B2GP-PLYP-D3(BJ)//ωB97X-D3(BJ) gives gaseous Mo(C4H6)⁻ (sextet, anion of: (butadiene)molybdenum) (remark: the doublet is spin-contaminated, so the true gap may differ much; a ground state's spin is unsure) a relative electronic energy of the doublet (sextet = 0) of -0.08 eV. r2SCAN-D4//ωB97X-D3(BJ) predicts that gaseous MoCp (name: (cyclopentadienyl)molybdenum) has a relative electronic energy of the doublet (sextet = 0) of 0.47 eV and an electronic energy of the quartet relative to the sextet of 0.31 eV. r2SCAN-D4//ωB97X-D3(BJ) gives gaseous Mo(OAc)2⁻ (sextet, anion of: bis(acetato)molybdenum) (remark: the doublet is spin-contaminated, so the true gap may differ much; a ground state's spin is unsure) a relative electronic energy of the doublet (sextet = 0) of 0.56 eV. ωB97M-V//ωB97X-D3(BJ) predicts that gaseous Mo(CO)(PMe3)⁺ (sextet, cation of: carbonyl(trimethylphosphine)molybdenum) (remark: the doublet is spin-contaminated, so the true gap may differ much) has a relative electronic energy of the doublet (sextet = 0) of 0.73 eV. B2GP-PLYP-D3(BJ)//ωB97X-D3(BJ) gives gaseous OsF2⁺ (sextet, cation of: osmium difluoride) (remark: the doublet is spin-contaminated, so the true gap may differ much) a relative electronic energy of the doublet (sextet = 0) of 0.67 eV. B2GP-PLYP-D3(BJ)//ωB97X-D3(BJ) gives gaseous Mo(EtCp) (name: (ethylcyclopentadienyl)molybdenum) a relative electronic energy of the doublet (sextet = 0) of 0.10 eV and an electronic energy of the quartet relative to the sextet of 0.10 eV. B2GP-PLYP-D3(BJ)//ωB97X-D3(BJ) gives gaseous WCp(CO) (name: carbonyl(cyclopentadienyl)tungsten) (remark: a ground state's spin is unsure) a relative electronic energy of the doublet (sextet = 0) of -0.29 eV and an electronic energy of the quartet relative to the sextet of 0.20 eV. PBE0-D3(BJ)//ωB97X-D3(BJ) gives gaseous RuS⁺ (sextet, cation of: ruthenium monosulfide) (remark: the doublet is spin-contaminated, so the true gap may differ much; a ground state's spin is unsure) a relative electronic energy of the doublet (sextet = 0) of 0.56 eV. PBE0-D3(BJ)//ωB97X-D3(BJ) predicts that gaseous Cr(CO)3⁻ (sextet, anion of: tricarbonylchromium) (remark: a ground state's spin is unsure) has a relative electronic energy of the doublet (sextet = 0) of 0.26 eV. PBE0-D3(BJ)//ωB97X-D3(BJ) predicts that gaseous OsI2⁺ (sextet, cation of: osmium diiodide) (remark: the doublet is spin-contaminated, so the true gap may differ much) has a relative electronic energy of the doublet (sextet = 0) of 0.73 eV. PBE0-D3(BJ)//ωB97X-D3(BJ) predicts that gaseous CoCl2(NH2)⁺ (sextet, cation of: amidodichlorocobalt) (remark: the doublet is spin-contaminated, so the true gap may differ much) has a relative electronic energy of the doublet (sextet = 0) of 0.48 eV.